We ran r²SCAN on tetragonal V₂W₉Sn in I4/mmm and found that its calculated density is 16.02 g/cm³, its E_hull (compound itself excluded from the hull) is 37 meV/atom, its cohesive energy of the solid is 7.06 eV atom⁻¹ and its density of states at the Fermi level is 0.44 per eV per atom.
When cubic Hf₁₅N₁₆ in Im3̄m is calculated with r2SCAN+rVV10, the calculated density is 13.21 g/cm³, the E_hull (compound itself excluded from the hull) is 26 meV/atom, the cohesive energy of the solid is 7.68 eV atom⁻¹ and the density of states at the Fermi level is 0.26 per eV per atom.
We ran r²SCAN on orthorhombic titanium sesquioxide in Immm and found that its calculated density is 4.55 g/cm³, its E_hull (compound itself excluded from the hull) is -18 meV/atom, its cohesive energy of the solid is 6.74 eV atom⁻¹ and its density of states at the Fermi level is 0.49 per eV per atom. Experiment gives Ti2O3 (R-3c) a cohesive energy of 6.641 eV per atom (heats of formation). Experiment gives Ti2O3 (corundum, R-3c) a density of 4.574 g/cm³ (298 K, X-ray diffraction).
We ran r2SCAN+rVV10 on Ruddlesden-Popper barium orthostannate in I4/mmm and found that its calculated density is 6.68 g/cm³, its E_hull (compound itself excluded from the hull) is -29 meV/atom and its cohesive energy of the solid is 5.46 eV atom⁻¹. Experiment gives Ba2SnO4 (I4/mmm) a density of 6.4 g/cm³ (nanostructure, experimental, nanocrystalline powder, hydrostatic in toluene).
When cubic TaMn₂ in Fd3̄m is calculated with r²SCAN, the calculated density is 11.69 g/cm³, the cohesive energy of the solid is 4.83 eV atom⁻¹ and the density of states at the Fermi level is 0.87 per eV per atom.
We ran r²SCAN on hexagonal KReN₂ in P6₃/mmc and found that its calculated density is 8.81 g/cm³, its E_hull (compound itself excluded from the hull) is 73 meV/atom and its cohesive energy of the solid is 4.76 eV atom⁻¹.
When rhombohedral RbNi₂AlO₆ in R3̄ is calculated with r2SCAN+U, the calculated density is 3.97 g/cm³ and the E_hull (compound itself excluded from the hull) is -10 meV/atom.
When trigonal Hf₆C₄S₃ in P3m1 is calculated with r²SCAN, the calculated density is 10.09 g/cm³, the cohesive energy of the solid is 7.27 eV atom⁻¹ and the density of states at the Fermi level is 0.388 per eV per atom.
When SrBiO3 in R-3 is calculated with r²SCAN, the calculated density is 7.30 g/cm³ and the cohesive energy of the solid is 4.49 eV atom⁻¹.
When rhombohedral CsZrTe₂ in R3̄m is calculated with r2SCAN+rVV10, the calculated density is 5.81 g/cm³, the E_hull (compound itself excluded from the hull) is 53 meV/atom, the cohesive energy of the solid is 4.11 eV atom⁻¹ and the density of states at the Fermi level is 0.55 per eV per atom.
When tetragonal Ta₅Nb₂Te in P4/nmm is calculated with r²SCAN, the calculated density is 12.91 g/cm³, the E_hull (compound itself excluded from the hull) is 20 meV/atom, the cohesive energy of the solid is 6.98 eV atom⁻¹ and the density of states at the Fermi level is 0.98 per eV per atom.
When triclinic Sr₂₀O₈(AsO₃)₅(AsO₄)₃ in P1 is calculated with HSEsol, the calculated density is 4.57 g/cm³ and the E_hull (compound itself excluded from the hull) is 50 meV/atom.
When monoclinic RbCa₂Th₂Ti₄VO₁₆ in P2₁/c is calculated with r²SCAN, the calculated density is 5.64 g/cm³, the E_hull (compound itself excluded from the hull) is 45 meV/atom and the cohesive energy of the solid is 6.70 eV atom⁻¹.
When monoclinic Cu₂HgGeSeS₃ in Cm is calculated with r²SCAN, the calculated density is 5.78 g/cm³, the E_hull (compound itself excluded from the hull) is 25 meV/atom and the cohesive energy of the solid is 3.29 eV atom⁻¹.
We ran r²SCAN on tetragonal SrAgAlGe₂ in I4̄m2 and found that its calculated density is 5.71 g/cm³, its E_hull (compound itself excluded from the hull) is 67 meV/atom, its cohesive energy of the solid is 3.56 eV atom⁻¹ and its density of states at the Fermi level is 0.41 per eV per atom.
We ran r2SCAN+U on tetragonal SrLaCrO₄ in I4mm and found that its calculated density is 6.11 g/cm³ and its E_hull (compound itself excluded from the hull) is -21 meV/atom.